Computed values

Within ωB97X-D3(BJ), the reactant complex of the gas-phase protolysis TiCp(OH)2Cl + H2O → TiCp(OH)3 + HCl (total electron spin 0) is found to have a H–Cl distance (bond formed in the reaction) of 2.83 angstrom and a Mayer bond order of the H–Cl bond formed in the reaction of 0.00.
Within ωB97X-D3(BJ), the transition state of the gas-phase protolysis WO2Cl2 + CH3C(O)OH → WO2(CH3C(O)O)Cl + HCl (reaction path with 2S+1 = 1) is found to have a length of the developing hydrogen–chlorine bond of 1.31 angstrom and a Mayer bond order between the bond-forming H and Cl atoms of 0.89.
Within ωB97X-D3(BJ), the Ta(CH$_3$)$_3$Cl$_2$ + CH$_3$OH → Ta(CH$_3$O)(CH$_3$)$_3$Cl + HCl protolysis transition state in the gas phase (reaction path with 2S+1 = 1) is found to have a length of the developing hydrogen–chlorine bond of 1.50 angstrom and a Mayer bond order between the bond-forming H and Cl atoms of 0.59.
the homogeneous gas-phase protolytic reaction between RhCl3F3 and HCl producing RhCl4F2 and HF was studied in ωB97X-D3(BJ), where its d(H–Cl) of the reacting bond in the second reactant equals 1.28 angstrom and its Mayer bond order in reactant 2 of the H–Cl bond involved in the reaction equals 0.99.
the SiCl(NH$_2$)$_3$ + NH$_3$ → Si(NH$_2$)$_4$ + HCl protolysis transition state in the gas phase (reaction step 2 of 2 on the singlet potential energy surface) was studied in ωB97X-D3(BJ), where its H–Cl distance (bond formed in the reaction) equals 1.46 angstrom and its Mayer bond order of the H–Cl bond formed in the reaction equals 0.68.
Within ωB97X-D3(BJ), the pre-reactive complex for the protonolysis reaction MoO(OH)Cl$_3$ + H$_2$O → MoO(OH)$_2$Cl$_2$ + HCl in the gas phase (total electron spin 0) is found to have a H–Cl distance (bond formed in the reaction) of 2.77 angstrom and a Mayer bond order of the H–Cl bond formed in the reaction of 0.00.
Within ωB97X-D3(BJ), the GeCl$_4$ + CH$_3$SH → GeCl$_3$SCH$_3$ + HCl protolysis transition state in the gas phase (reaction path with 2S+1 = 1) is found to have a length of the developing hydrogen–chlorine bond of 1.70 angstrom and a Mayer bond order between the bond-forming H and Cl atoms of 0.34.